Task: estimate the transition-state theory on rev-vdW-DF2//r²SCAN+rVV10 (no better than guessing on published processes) result for the initial uptake of HfI4 after the inhibitor (dimethylamino)trimethylsilane (100 Pa; a full layer wherever it stays) on bare Ru(0001) surface relative to amorphous HfO2 with 6.7 OH nm⁻² (gas-phase precursor at a pressure of 10 Pa) (remark: this method missed its lab check on sticking probabilities; first steps on ideal surfaces, not a film's selectivity; one patch of a glass that a learned potential made; this approach missed its lab check on selectivity; uptake on HfO2 is rough; uptake on Ru(0001) is rough).
Answer: log10 of the uptake rate ratio of Ru(0001) to HfO2 at 150 °C 7.3 and log10 of the uptake rate ratio of Ru(0001) to HfO2 at 250 °C 6.2